DFT results

Compound; System; Theory; Remark; Result
isolated neutral Rb–Sn diatomic system; lowest-lying state found, central collision (b = 0), energy in the centre-of-mass frame; scalar-relativistic PBE0; not checked against measurements; "distance of closest approach at 1 eV 2.417 Å; distance of closest approach at 3 eV 2.199 Å; distance of closest approach at 10 eV 1.857 Å; distance of closest approach at 30 eV 1.542 Å; distance of closest approach at 100 eV 1.207 Å; distance of closest approach at 300 eV 0.935 Å"
an isolated pair of neutral Zn and Tc atoms; lowest electronic state found, head-on collision, by centre-of-mass energy; scalar-relativistic PBE0; not checked against measurements; "distance of closest approach at 1 eV 2.030 Å; distance of closest approach at 3 eV 1.844 Å; distance of closest approach at 10 eV 1.595 Å; distance of closest approach at 30 eV 1.343 Å; distance of closest approach at 100 eV 1.064 Å; distance of closest approach at 300 eV 0.826 Å"
isolated neutral S–Co diatomic system; lowest-lying state found, central collision (b = 0), energy in the centre-of-mass frame; scalar-relativistic ωB97M-V; not checked against measurements; "distance of closest approach at 1000 eV 0.4704 Å; distance of closest approach at 3000 eV 0.3152 Å"
isolated neutral Ca–Au diatomic system; lowest-lying state found, central collision (b = 0), energy in the centre-of-mass frame; scalar-relativistic LDA; not checked against measurements; "distance of closest approach at 1 eV 1.844 Å; distance of closest approach at 3 eV 1.756 Å; distance of closest approach at 10 eV 1.580 Å; distance of closest approach at 30 eV 1.358 Å; distance of closest approach at 100 eV 1.093 Å; distance of closest approach at 300 eV 0.859 Å"
an isolated pair of neutral O and Mn atoms; lowest electronic state found, head-on collision, by centre-of-mass energy; scalar-relativistic r2SCAN; not checked against measurements; "distance of closest approach at 1000 eV 0.3721 Å; distance of closest approach at 3000 eV 0.2309 Å"
isolated neutral Be–Cd diatomic system; lowest-lying state found, central collision (b = 0), energy in the centre-of-mass frame; scalar-relativistic Hartree-Fock; not checked against measurements; "distance of closest approach at 1000 eV 0.3633 Å; distance of closest approach at 3000 eV 0.2259 Å"
an isolated pair of neutral Rh and Re atoms; lowest electronic state found, head-on collision, by centre-of-mass energy; scalar-relativistic Hartree-Fock; not checked against measurements; "distance of closest approach at 300 eV 0.953 Å; distance of closest approach at 1000 eV 0.726 Å; distance of closest approach at 3000 eV 0.534 Å"
isolated neutral He–Hg diatomic system; lowest-lying state found, central collision (b = 0), energy in the centre-of-mass frame; scalar-relativistic r2SCAN; not checked against measurements; "distance of closest approach at 1 eV 1.966 Å; distance of closest approach at 3 eV 1.606 Å; distance of closest approach at 10 eV 1.246 Å; distance of closest approach at 30 eV 0.962 Å; distance of closest approach at 100 eV 0.690 Å; distance of closest approach at 300 eV 0.4865 Å"
an isolated pair of neutral Cu and Nb atoms; lowest electronic state found, head-on collision, by centre-of-mass energy; scalar-relativistic PBE0; not checked against measurements; "distance of closest approach at 1 eV 1.856 Å; distance of closest approach at 3 eV 1.727 Å; distance of closest approach at 10 eV 1.511 Å; distance of closest approach at 30 eV 1.284 Å; distance of closest approach at 100 eV 1.030 Å; distance of closest approach at 300 eV 0.809 Å"
an isolated pair of neutral Zn and Ga atoms; lowest electronic state found, head-on collision, by centre-of-mass energy; scalar-relativistic Hartree-Fock; not checked against measurements; "distance of closest approach at 1000 eV 0.562 Å; distance of closest approach at 3000 eV 0.3925 Å"
isolated neutral Rb–I diatomic system; lowest-lying state found, central collision (b = 0), energy in the centre-of-mass frame; scalar-relativistic LDA; not checked against measurements; "distance of closest approach at 1000 eV 0.697 Å; distance of closest approach at 3000 eV 0.489 Å"
isolated neutral Mo–In diatomic system; lowest-lying state found, central collision (b = 0), energy in the centre-of-mass frame; scalar-relativistic PBE0; not checked against measurements; "distance of closest approach at 1 eV 2.190 Å; distance of closest approach at 3 eV 2.032 Å; distance of closest approach at 10 eV 1.774 Å; distance of closest approach at 30 eV 1.508 Å; distance of closest approach at 100 eV 1.201 Å; distance of closest approach at 300 eV 0.938 Å"
isolated neutral Zr–Bi diatomic system; lowest-lying state found, central collision (b = 0), energy in the centre-of-mass frame; scalar-relativistic CCSD(T); not checked against measurements; "distance of closest approach at 1000 eV 0.745 Å; distance of closest approach at 3000 eV 0.541 Å"
isolated neutral Li–Ta diatomic system; lowest-lying state found, central collision (b = 0), energy in the centre-of-mass frame; scalar-relativistic r2SCAN; not checked against measurements; "distance of closest approach at 300 eV 0.531 Å; distance of closest approach at 1000 eV 0.347 Å; distance of closest approach at 3000 eV 0.2182 Å"
isolated neutral Mo–Os diatomic system; lowest-lying state found, central collision (b = 0), energy in the centre-of-mass frame; scalar-relativistic CCSD(T); "not checked against measurements; lacks spin-orbit coupling, which matters here; less sure, as one determinant describes the pair poorly"; "distance of closest approach at 1 eV 1.679 Å; distance of closest approach at 3 eV 1.632 Å; distance of closest approach at 10 eV 1.523 Å; distance of closest approach at 100 eV 1.158 Å"
isolated neutral K–Cd diatomic system; lowest-lying state found, central collision (b = 0), energy in the centre-of-mass frame; scalar-relativistic PBE0; not checked against measurements; "distance of closest approach at 1000 eV 0.591 Å; distance of closest approach at 3000 eV 0.4005 Å"
isolated neutral Na–As diatomic system; lowest-lying state found, central collision (b = 0), energy in the centre-of-mass frame; scalar-relativistic Hartree-Fock; not checked against measurements; "distance of closest approach at 1 eV 2.173 Å; distance of closest approach at 3 eV 1.916 Å; distance of closest approach at 10 eV 1.534 Å; distance of closest approach at 30 eV 1.177 Å; distance of closest approach at 100 eV 0.890 Å; distance of closest approach at 300 eV 0.674 Å"
isolated neutral B–Ba diatomic system; lowest-lying state found, central collision (b = 0), energy in the centre-of-mass frame; scalar-relativistic r2SCAN; not checked against measurements; "distance of closest approach at 1 eV 1.778 Å; distance of closest approach at 3 eV 1.647 Å; distance of closest approach at 10 eV 1.419 Å; distance of closest approach at 30 eV 1.172 Å; distance of closest approach at 100 eV 0.884 Å; distance of closest approach at 300 eV 0.634 Å"
an isolated pair of neutral K and In atoms; lowest electronic state found, head-on collision, by centre-of-mass energy; scalar-relativistic r2SCAN; not checked against measurements; "distance of closest approach at 1000 eV 0.595 Å; distance of closest approach at 3000 eV 0.4028 Å"
isolated neutral H–Co diatomic system; lowest-lying state found, central collision (b = 0), energy in the centre-of-mass frame; scalar-relativistic CCSD(T); "not checked against measurements; less sure, as one determinant describes the pair poorly"; distance of closest approach at 1 eV 1.044 Å
isolated neutral He–Ba diatomic system; lowest-lying state found, central collision (b = 0), energy in the centre-of-mass frame; scalar-relativistic ωB97M-V; not checked against measurements; "distance of closest approach at 1000 eV 0.2951 Å; distance of closest approach at 3000 eV 0.1714 Å"
isolated neutral Ag–I diatomic system; lowest-lying state found, central collision (b = 0), energy in the centre-of-mass frame; scalar-relativistic LDA; not checked against measurements; "distance of closest approach at 1 eV 1.920 Å; distance of closest approach at 3 eV 1.846 Å; distance of closest approach at 10 eV 1.687 Å; distance of closest approach at 30 eV 1.480 Å; distance of closest approach at 100 eV 1.221 Å; distance of closest approach at 300 eV 0.983 Å"
isolated neutral C–Hf diatomic system; lowest-lying state found, central collision (b = 0), energy in the centre-of-mass frame; scalar-relativistic CCSD(T); "not checked against measurements; lacks spin-orbit coupling, which matters here; less sure, as one determinant describes the pair poorly"; distance of closest approach at 30 eV 1.048 Å
isolated neutral O–Pt diatomic system; lowest-lying state found, central collision (b = 0), energy in the centre-of-mass frame; scalar-relativistic ωB97M-V; not checked against measurements; "distance of closest approach at 300 eV 0.688 Å; distance of closest approach at 1000 eV 0.4898 Å; distance of closest approach at 3000 eV 0.3316 Å"